Calculated properties

[r²SCAN+rVV10] amorphous SiO2 with 4.1 OH per nm², MoO2Cl2 adsorbed on a full inhibitor layer of acetic acid (bound by AcOH + OH* → C2H3O2* + H2O; 3.4 per nm²), 1.45 nm² cell (remark: one patch of a glass that a learned potential made; the slab has a lower form): d(Mo_mol···O_inh), shortest = 2.25 Å, height of the precursor Mo atom above the topmost heavy atom of the undisturbed layer = -0.2 Å, adsorbate net charge from Bader analysis = -0.09 e